| Formula | Symmetry | System | lab value | Functional | Remark | ΔE_f [eV/atom] |
|---|---|---|---|---|---|---|
| Co2Ni3Si10 | R-3m | - | - | DFT-LDA | - | -0.55 |
| rhombohedral BiLiO3 | R-3, #148 | - | - | SevenNet-0 (machine-learned potential) | - | -1.24 |
| monoclinic W3Mo | P2/m, #10 | - | - | r2SCAN+rVV10 | - | 0.00 |
| Sn5Bi3 | R3m | - | - | PET-OMAD-S (machine-learned potential) | - | 0.02 |
| cubic CuAl | Pm-3m, #221 | starting from the CsCl-type structure | CuAl (C2/m): formation enthalpy -9.5 kcal/mol (298 K) | r²SCAN | doubtful: it includes the strain energy of another functional's geometry | -0.17 |
| trigonal BiAgNF | P3m1, #156 | - | - | PET-MAD-S 1.6 (machine-learned potential) | doubtful: it includes the strain energy of another functional's geometry | 0.05 |
| cubic GaSe | F-43m, #216 | - | GaSe (phase not stated): formation enthalpy -158.99 kJ/mol (298 K) | RPBE+D3 | - | -0.25 |
| orthorhombic Ta2LiKO6 | Pmm2, #25 | - | - | r2SCAN+rVV10 | doubtful: it includes the strain energy of another functional's geometry | -2.96 |